{"formula": "Ni8AuInSn2", "sg": "No. 156", "xc": "vdW-DF2", "mean density of states in a window of roughly ±0.4 eV centred on E_F [states/eV per atom]": 1.111}
{"formula": "Hg5SnSe4Te2", "sg": "Pmm2", "xc": "PBEsol", "mean density of states in a window of roughly ±0.4 eV centred on E_F [states/eV per atom]": 0.489}
{"formula": "Mn2N", "sg": "No. 60", "case": "spin-paired calculation", "xc": "LDA", "mean density of states in a window of roughly ±0.4 eV centred on E_F [states/eV per atom]": 1.294}
{"formula": "Sn3CuAu2", "sg": "No. 167", "xc": "PBEsol", "mean density of states in a window of roughly ±0.4 eV centred on E_F [states/eV per atom]": 0.352}